{"formula": "Ir monomer on Ta(110)", "xc": "r2SCAN+rVV10", "distance to the nearest Ta atom (at the easiest hop's saddle) [Å]": 2.40, "height above the clean surface's outermost atom (at the easiest hop's saddle) [Å]": 1.80, "Bader charge (at the easiest hop's saddle) [e]": -1.15, "magnitude of its Hirshfeld spin moment (at the easiest hop's saddle) [μB]": 0.00}